{"compound": "Na2PtC2", "space_group": "P-3m1", "system": "electrons", "method": "HSE06 with spin–orbit coupling", "thermoelectric power at 900 K and a carrier density of 1e+18 cm⁻³ [μV/K]": -208, "thermoelectric power at 900 K and a carrier density of 1e+19 cm⁻³ [μV/K]": -317, "thermoelectric power at 900 K and a carrier density of 1e+20 cm⁻³ [μV/K]": -166}